Simulation summary

| formula | case | method | mean length of its Cl-W bonds to the surface (before the kick) [Å] | Bader charge of the kicked Cl (before the kick) [e] | mean Bader charge of the W bonded to it (before the kick) [e] |
|---|---|---|---|---|---|
| initially bare W(110), then modified (added Cl: 4.7 per nm²) | recoil ejection of Cl from the surface, kick along the outward normal to the Cl atom, which has 3 Cl-W bonds to the surface and is outermost, 0.85 nm² cell at 0 K | DFT (r2SCAN) | 2.55 | -0.59 | 0.17 |